NaAgGeS3 [Cc]; r2SCAN meta-GGA; total magnetic moment per atom: 0.0 μ_B/atom
InP8N14 [Pmm2], temperature: 300; r2SCAN meta-GGA; r2SCAN-BTE orientationally averaged lattice thermal conductivity at 300 K in the isotopically pure limit: 23.07 W m-1 K-1; four-phonon scattering fraction for heat-carrying modes at 300 K from the Boltzmann transport equation with r2SCAN: 4.6 %; MFP below which phonons contribute 50% of κ$_{lat}$ at 300 K (r²SCAN, BTE): 333.5 nm
BaZnSiS4 [Ama2]; r2SCAN, of the electrons alone, at long wavelengths; double refraction: 0.147; refractive index (RI): 2.127
orthorhombic PbSn$_2$O$_6$ [Pbcn]; HSE06 hybrid DFT; calculated lowest direct bandgap: 1.85 eV; calculated energy gap including spin-orbit interaction: 1.87 eV